DFT results

With r²SCAN-D4/SMD//B3LYP-D4 with no outer waters, we obtain for the conversion of [Hf(OH)$_6$]²⁻ and H$_2$O$_2$ to [Hf(O$_2$)(OH)$_4$(H$_2$O)]²⁻ and H$_2$O in the aqueous phase (ligand, in any protonation state: peroxide) (remark: not checked against measurements, and ωB97M-V/SMD's mean absolute error on binding constants is 8.1 log units) a log K at 25 °C of 4.7.